Computed values

AuAs₂ (Pbcn) by r²SCAN -> energy of formation -0.03 eV/atom
La₃Sc₂Al₃O₁₂ (Ia3̄d) by HSE -> net moment 0.00 μB/atom
CaNb₂O₄ (Cmm2) by r²SCAN -> bulk modulus 167 GPa
InGaSe₃(112̄0) (R3m) by r2SCAN+rVV10 -> surface energy 0.52 J/m2
Be₈BCl₃F₁₆(100) (Imm2) by r²SCAN (remark: perhaps lowered by a distortion) -> surface energy 0.51 J/m2
Y2Be2O5 (C2/c), (100) surface by r²SCAN -> surface energy 1.27 J/m2
Ca₃ZnO(100) (Pm3̄m) by r²SCAN -> adsorption energy of whole NH3 in r2SCAN -0.65 eV
MnZn5In11AlSn6Sb24 (P1) by r²SCAN -> bulk modulus 46 GPa
PbTi₇Si₁₆O₄₈ (P2) by r2SCANh -> density 3.47 g/cm³
Rb₂BaMo₂O₈ (R3̄m) by r2SCAN+rVV10 -> energy of formation -2.54 eV/atom
Na₂Sr₃(O₂)₄ (C2/c) by HSE -> computed band gap 4.63 eV
Ta₂N (ditantalum nitride) (P3̄1m) by r²SCAN -> net moment 0.00 μB/atom
MgGeP₂ (magnesium germanium phosphide) (I4̄2d) by r²SCAN -> shear modulus 35 GPa, Young's modulus 90 GPa
Zn20Al19As18P3S20 (Cm), (110) surface by r²SCAN (remark: may be polar) -> surface energy 0.87 J/m2
BaYPd₃ (Immm) by r²SCAN -> volume 24.1 Å³/atom
InAl₂Sb₃ (P4̄m2) by r2SCAN+rVV10 -> energy of formation -0.22 eV/atom
La₃SbTe₃ (P2₁3) by r2SCAN+rVV10 -> computed band gap 0.90 eV
Mg2ZnBeTe4 (Pmn21), carriers: holes by HSE06 with spin-orbit coupling where it matters, at 300 K -> density-of-states mass of the holes in HSE06 0.59 mₑ
YZr₂N (P3̄m1) by r²SCAN -> volume 19.8 Å³/atom
CrNbO4 (I41md) by r²SCAN -> density 5.33 g/cm³, energy above competing phases 9 meV/atom, cohesive energy 6.25 eV/atom
Ta₁₅C₁₄(130) (Immm) by r²SCAN -> surface energy 1.74 J/m2
MgGa₂SiN₄ (Pmn2₁), beryllium-for-gallium substitution by r2SCAN, against HSE06's band edges -> defect's acceptor level, above the valence-band top 0.87 eV, defect's deepest level, from the nearer band edge 0.87 eV
chalcopyrite InGaP2 (I-42d) by HSE06+D3 -> computed band gap 2.22 eV; vs experiment: Ga0.5In0.5P (alloy, F-43m): band gap = 1.9 eV (298 K, direct, disordered, lattice-matched to GaAs, spectroscopic ellipsometry)
Zr₃Te₂ (I4/mmm) by r2SCAN+rVV10 -> exfoliation energy 27.8 meV/Å², exfoliation energy without the dispersion term 7.3 meV/Å²
Li₃Ni₂Al₃O₈ (C2/m), neutral oxygen-site vacancy by r2SCAN+U -> change of the net moment by a vacancy 0.00 μB
Cu₂₄Ge₇Te (Imm2), Te in dilute solid solution by r²SCAN -> heat of solution of the dopant 1.10 eV, heat of solution of the dopant at saturation 1.38 eV, change of volume by one atom of the dopant 10.7 Å³, binding energy of the dopant with a vacancy 0.38 eV
MgAu₃ (I4/mmm) by r²SCAN -> density 14.79 g/cm³, energy above competing phases 5 meV/atom, cohesive energy 3.40 eV/atom, states at Fermi level 0.24 per eV per atom
MoZn₃In₈Sn₄Sb₁₅Se(010) (Cm) by r2SCAN+rVV10 (remark: perhaps lowered by a distortion) -> surface energy 0.52 J/m2
Li₂AgAsS₄(123) (I4̄) by r2SCAN+rVV10 (remark: perhaps lowered by a distortion) -> surface energy 0.54 J/m2
Ag15ZnGeP15N32 (I-4) by r2SCANh -> volume 11.0 Å³/atom
Cs₄Li₄Cu₂Ga₂Se₅S₃ (P2) by DD-RSH-CAM with spin-orbit coupling -> computed excess of the least direct gap over the band gap by DD-RSH-CAM 0.00 eV
Na₃Ca₃NbO₇ (R3), ion: Cu, by: interstitial, directions: 1 by HSE06 (on a learned potential's structures, which DFT didn't relax again where its forces were small, with any size correction from that potential's own relaxations, and in HSE06's lattice) -> migration barrier for interstitial Cu along the easiest path, by HSE06 0.81 eV